Task: estimate the r2SCAN+U+rVV10 result for sodium tin vanadium chloride (NaSn2VCl8) (P2/m).
Answer: net magnetization 0.0 μB per atom